formula; symmetry; case; theory; remark; defect formation energy [eV]
WMoN2; P3m1, trigonal; V_W (q = 0) center (site 1 of 2), 32-atom cell, from the pure elements; DFT-PBE; doubtful; 0.08
FeCoPd; I4mm; neutral Fe-on-Pd antisite, 27-atom cell, from the pure elements; MACE-MPA-0 (machine-learned potential); doubtful: it relaxed to a cell whose proportions differ from the given one's by over 8%; 0.31
Li2CdSiO4; C2/m, monoclinic; V_O (q = 0) center (5-fold site), under -2.4% of biaxial strain in the (001) plane (on the ordered crystal's own axes), 24-atom cell, from the pure elements; revTPSS; doubtful: it includes the strain energy of another functional's geometry; 5.25
Nb3Sb; Pm-3n; neutral Nb vacancy, 32-atom cell, Nb-rich; DFT-PBEsol; -; 2.66
YSc2Al3N6; C2/m, monoclinic; V_N (q = 0) center (site 2 of 2), 36-atom cell, from the pure elements; vdW-DF; doubtful: it includes the strain energy of another functional's geometry; 4.25
Hf3ZrO8; Amm2, orthorhombic; V_Hf (q = 0) center (site 1 of 2), 24-atom cell, from the pure elements; DFT-r2SCAN; -; 17.16
cubic trivanadium silicide; -; Si_V (q = 0) center, 32-atom cell, Si-rich; AM05; doubtful: it includes the strain energy of another functional's geometry; -1.01
Ga2AlSb3; P3m1, trigonal; Ga_i (q = 0) center, 24-atom cell, from the pure elements; PBE+D3; doubtful: it includes the strain energy of another functional's geometry; 1.21
Al2AsSb; P1, triclinic; Sb_Al (q = 0) center (site 2 of 6), 24-atom cell, from the pure elements; MACE-MPA-0 (machine-learned potential); -; 1.29
B1 zirconium(III) nitride; -; B_i (q = 0) center, 32-atom cell, Zr-rich; PET-MAD-S 1.6 (machine-learned potential); -; 3.49
thallium monochloride; Fm-3m, cubic; Cl_i (q = 0) center, 32-atom cell, Cl-rich; SevenNet-l3i5 (machine-learned potential); -; -0.23
CsFeSe2; Immm, orthorhombic; V_Se (q = 0) center (2-fold site), 32-atom cell, from the pure elements; DFT-PBE; -; 1.77
copper(I) tetrathiophosphate; Pmn21, orthorhombic; Cu_S (q = 0) center (site 1 of 3), 32-atom cell, from the pure elements; PET-OMat-S (machine-learned potential); -; 2.46
ZrTiSi2; Pmn21; neutral Ti vacancy, 32-atom cell, from the pure elements; DFT (LDA); doubtful: it includes the strain energy of another functional's geometry; 3.54
selenium monosulfide; P2, monoclinic; V_S (q = 0) center (next to 2 Se), 24-atom cell, Se-rich; DFT (LDA); doubtful: it includes the strain energy of another functional's geometry; 1.28
HfNbZr2O8; Fmm2; neutral H interstitial, 24-atom cell, from the pure elements; DFT-PBE; doubtful: it includes the strain energy of another functional's geometry; 0.82
Al2CS; R-3m; neutral S vacancy, 28-atom cell, from the pure elements; DFT-PBE; doubtful: it includes the strain energy of another functional's geometry; 2.09
vacancy-ordered double perovskite rubidium chloroplatinate; -; V_Pt (q = 0) center, 36-atom cell, from the pure elements; DFT-PBEsol; -; 5.46
Ga2SeS; P3m1, trigonal; Ga_Se (q = 0) center (site 2 of 2), 32-atom cell, from the pure elements; PBE+D3(BJ); -; 3.12
AgYO2; P63/mmc, hexagonal; Cu_i (q = 0) center, 32-atom cell, from the pure elements; DFT-PBEsol; -; 2.10
rock-salt rubidium fluoride; Fm-3m, cubic; V_F (q = 0) center, 32-atom cell, Rb-rich; DFT (LDA); doubtful: it includes the strain energy of another functional's geometry; 0.42
HfTiS4; Pc, monoclinic; Hf_Ti (q = 0) center, 24-atom cell, from the pure elements; MACE-MPA-0+D3(BJ) (machine-learned potential); -; -0.87
beryllium dibromide; P3121, trigonal; Br_i (q = 0) center, 27-atom cell, Be-rich; MACE-MPA-0 (machine-learned potential); -; 2.68
HfZr2TiO8; Pm, monoclinic; H_i (q = 0) center, 24-atom cell, from the pure elements; DFT-PBE; -; 2.64